Computed values

CuAl₂ (space group Immm, orthorhombic), (001) surface, slab thickness = 12.4 Å by PW91 → DOS near EF (about ±0.2 eV) 0.313 states/eV per atom
CsKSnCl6 (space group F-43m), (110) surface, 3.7 Å film by PBE0@PBE → calculated minimum vertical band gap 5.150 eV